According to r2SCAN-D4//ωB97X-D3(BJ), gaseous AsH(vinyl) (name: hydrido(vinyl)arsenic) (remark: not checked against measurements) has a vertical IE of 8.31 eV, an adiabatic ionization energy (AIE) of 8.29 eV, a vertical electron affinity (VEA) of 1.13 eV, an adiabatic electron affinity of 1.23 eV and a vertical photodetachment energy of the anion of 1.23 eV. At the rev-vdW-DF2//r2SCAN+rVV10 level, tetrakis(dimethylamido)hafnium adsorbed on a full inhibitor layer of butanethiol (bound by BuSH → C4H9S* + ½ H2; 5.6 per nm²) on bare Cu(110) surface (simulation cell cross-section 1.08 nm²) (remark: not checked against measurements) shows a molecular adsorption energy (negative if bound) of -0.47 eV. At the r2SCAN ΔSCF on r2SCAN+rVV10 geometries level, a surface W atom (bonded to 10 W, and to Cl of the adsorbate; level with the adsorbate-free surface's top heavy atom; one of 2 alike) beside reacted MoO2Cl2 (split into ClMoO2 (on W) and Cl (on W)) on bare W(110) (coverage 0.88 per nm²) (remark: its lab check passed, but had no case like this; other products may be lower) shows a W 4f7/2 BE (vs. E_F, one-point calibration to experiment) of 31.21 eV, a tungsten 4f7/2 core-electron binding energy shift (ΔCEBE) from the same level in the substrate of -0.18 eV, a ΔBE_initial(W 4f7/2) vs. substrate peak of -0.04 eV and a W 4f7/2 final-state shift vs. the substrate line of -0.14 eV. At the DFT-LDA level, Mg-doped polar orthorhombic HfO2 (Pca2₁) with Mg on 3.12% of cation sites and charge-compensating vacancies on 1.56% of O sites (ε_biax = -2%, (111) film, one Hf31MgO63 SQS, monodomain, axes: 1 long, 3 along P (P = 0 in fluorite)) (remark: not checked against measurements) shows a stiffness tensor element c44 of 92 GPa, a stiffness tensor element c55 of 100 GPa and a stiffness tensor element c66 of 139 GPa. According to RPBE//rev-vdW-DF2, the reaction cyclo[CH2CH2CH2CH2CH2CH]* → cyclo[CH2CH2CH2CH2CHCH]* + H* on Si-terminated TiSi(210) (axes b < c < a) (remark: not checked against measurements) has a ΔE of reaction with adsorbates at infinite separation of 0.17 eV. At the PBEsol (partly with r2SCAN force constants) + T-matrix and Boltzmann transport level, Sn on C's site in 4H-SiC in P63mc (4H polytype, hexagonal (h) C site, charge +2, no free-carrier scattering, averaged over directions) (remark: the same calculation in r2SCAN missed its lab check on dopants that give free carriers; the defect's scattering is probably a little low; rough, as its electronic state depends on the k-points; the force constants are rough; sensitive to a small gap between the defect's levels) shows a lattice thermal conductivity at 300 K for a defect concentration of 1 × 10¹⁷ cm⁻³ of 418 W m-1 K-1, a 300 K lattice thermal conductivity at a defect density of 1E18 cm-3 of 377 W m-1 K-1, a κ_lat(300 K) at a defect concentration of 1×10¹⁹ cm⁻³ of 246 W m-1 K-1 and a lattice thermal conductivity at 300 K for a defect concentration of 1 × 10²⁰ cm⁻³ of 96.7 W m-1 K-1. At the LAK on r2SCAN geometries level, an O atom (bonded to 5 Zn; to 4 Zn without the defect; 3.79 Å from the defect) at an O vacancy holding one H (charge -1; as H on metal; the missing O was bonded to 1 In and 3 Zn; nearest metals Zn at 1.5 Å, Zn at 1.8 Å, In at 2.0 Å, Zn at 2.5 Å and Zn at 3.1 Å) in amorphous indium-zinc oxide (1:3 In:Zn) (remark: such values missed their lab check; a learned potential made the glass; it may ionize in a larger cell; metals trap two of the electrons, and in HSE06 such forms are almost never as stable as charge +1) shows a ¹⁷O C_Q of 1.90 MHz. According to r2SCAN on HSE06 geometries, an aluminum dopant on a hafnium site neighboring a vacancy on the oxygen sublattice in monoclinic hafnium(IV) oxide (charge +2, spin 1/2, on the O site with 3 Hf at a mean 2.08 Å, about C1 symmetry, nucleus: Al with 5 O at 1.85 to 1.91 Å, part of the defect, 1.86 Å from the atom with the most spin) (remark: the isotropic part lacks core polarization) has a ²⁷Al Fermi contact coupling A_iso of -27.1 MHz and a ²⁷Al dipolar hyperfine coupling b (A_∥ = a_iso + 2b) of 1.01 MHz.